Calculated properties

Crystal & System & Functional & Remark & Result \\
\hline
thermal ALD of Ni on Ni(111) from NiCp(NO), then N2H4 & doses: 10 Pa for 2 s then 100 Pa for 10 s, with 5 s purges & a mean-field microkinetic model on optB88-vdW//rev-vdW-DF2 (worse than guessing on published processes) & this model missed its lab check; the model has no sink for the precursor's carbon, so any that stays limits growth; saturation is unsure, as dense layers rebuild the surface; self-limited growth, with solid Ni3N (which is unstable to its elements at 300 °C, and so stands for an impure film) favoured & net Ni growth per cycle (300 °C) 3.2 atoms/nm² \\
thermal ALD of NiSi on Ni/Si-terminated NiSi(111) using NiCl$_{2}$, Si$_{2}$Cl$_{6}$ and H$_{2}$ in sequence & doses: 10 Pa for 2 s then 100 Pa for 10 s then 100 Pa for 10 s, with 5 s purges & a mean-field microkinetic model on RPBE//rev-vdW-DF2 (worse than guessing on published processes) & this model missed its lab check; growth may be false or begin too cold, as the functionals may put it too far downhill; growth from the precursor alone may be false; no growth of NiSi; a gap in growth may be false, as a full layer can jam in the model & net Ni growth per cycle (300 °C) 0.019 atoms/nm²; net Si growth per cycle (300 °C) 0.00 atoms/nm² \\